{"compound": "tetragonal potassium superoxide", "space_group": "I4/mmm, #139", "method": "HSEsol", "remark": "in its own antiferromagnetic order", "total magnetic moment per atom [Bohr magnetons per atom]": 0.00}
{"compound": "scacchite (manganese(II) chloride)", "space_group": "R3̄m, #166", "method": "RPBE", "cell parameter a [Å]": 3.776, "c-axis length [Å]": 21.705, "experiment": "a = 3.711, c = 17.59 Å (scacchite, rhombohedral)"}
{"compound": "BaGa₂Si₂O₈", "space_group": "C2/c, #15", "method": "r²SCAN+D3", "cell parameter a [Å]": 13.455, "b [Å]": 13.206, "c-axis length [Å]": 8.715, "β [°]": 100.88}
{"compound": "CuSiO3·H2O", "space_group": "R-3", "method": "r²SCAN+D3", "effective isotropic shear modulus μ [GPa]": 43.8, "orientation-averaged Young's modulus [GPa]": 115, "orientation-averaged Poisson's ratio": 0.310, "elastic stiffness c11 [GPa]": 162, "elastic stiffness c12 [GPa]": 76.1, "elastic stiffness c13 [GPa]": 63.6}